Simulation summary

## monoclinic intermetallic TaNb$_{10}$ (C2/m, no. 12)
r2SCAN results
atomic volume: 18 Å3/atom

## rhombohedral MoTi$_{5}$ZrN$_{7}$ (molybdenum titanium zirconium nitride) (R3m, no. 160)
LDA results
remark: doubtful: it includes the strain energy of another functional's geometry
formation energy per atom: -2.2 eV atom⁻¹

## HfTi2Zn2Al2 (Cm), Cm order with 50% unlike pairs
r2SCAN+SOC results
DOS within ~0.4 eV of E$_{F}$: 0.685 states/eV per atom

## Na4In4Po3Te (Cm)
r2SCAN results
computed energy gap: 0.0 eV

## orthorhombic AlIn$_{3}$SbP$_{2}$As (Ima2, no. 46), +2% equibiaxial strain in (001), other strain components zero
PBEsol results
remark: doubtful: the gap is so narrow that the bands may be crossed or inverted
computed lowest direct bandgap: 0.044 eV

## trigonal Ti$_{4}$TaCrSi$_{4}$ (titanium tantalum chromium silicide) (P3m1, no. 156)
PET-OMat-S (machine-learned potential) results
formation energy per atom: 0.1 eV atom⁻¹

## monoclinic PtGe$_{6}$S$_{2}$Se$_{5}$ (C2/m, no. 12)
vdW-DF2 results
remark: doubtful: it includes the strain energy of another functional's geometry
formation energy per atom: -0.1 eV atom⁻¹

## orthorhombic intermetallic PtZn (Pmmn, no. 59)
r2SCAN results
DOS within ~0.2 eV of E$_{F}$: 0.298 states/eV per atom
avg. Fermi velocity v$_{F}$: 8.621 10⁵ m/s
polycrystalline shear modulus in the Voigt-Reuss-Hill approximation: 49.04 GPa
Hill-averaged Young's modulus: 134.5 GPa
isotropic Poisson ratio (VRH): 0.371
polycrystalline longitudinal elastic wave velocity v$_{l}$: 4.013 km/s

## CaCu4In (F-43m), +2% biaxial strain in the (110) plane
PBEsol results
DOS within ~0.2 eV of E$_{F}$: 0.462 states/eV per atom
strain energy: 6.069 meV per atom
average in-plane stress (tensile positive): 3.278 GPa

## cubic HgIn$_{2}$O$_{4}$ (mercury indium oxide) (Fd-3m, no. 227)
MACE-MPA-0 (machine-learned potential) results
formation energy per atom: -1.4 eV atom⁻¹

## tetragonal Ti$_{2}$CrN$_{3}$ (titanium chromium nitride) (I4/mmm, no. 139)
PBEsol results
DOS within ~0.2 eV of E$_{F}$: 0.348 states/eV per atom
spin polarisation near the Fermi level: -14.35 %
polycrystalline shear modulus in the Voigt-Reuss-Hill approximation: 175.3 GPa
Hill-averaged Young's modulus: 437.4 GPa
C11: 538.0 GPa
C12: 202.7 GPa

## tetragonal intermetallic TiMnCo$_{6}$ (P4/mmm, no. 123)
LDA+SOC results
remark: doubtful
computed energy gap: 0.0 eV